DFT results

With r2SCAN+rVV10, we obtain for the reaction Si-N + CH3OH → Si-OCH3 + H-N of one molecule with one Si-N bond in amorphous SiOCN with 11 at.% H (Si40O40N18C10H14 model) (one bond picked for low TS energy, r = 1.72 Å, attacked Si coordination: 1 O + 3 N, leaving N coordination: 1 H + 2 Si (116°, 116° to the bond)) (remark: the glass is a bond-switching model) a zero-point contribution to the precursor-state energy (referenced to the gas-phase molecule and pristine glass) of 0.07 eV.